DFT results

| compound | space group | method | calculated VBM–CBM gap [eV] |
|---|---|---|---|
| tricalcium aluminate (Ca3Al2O6) | #139 | GW (G₀W₀@r2SCAN) | 5.22 |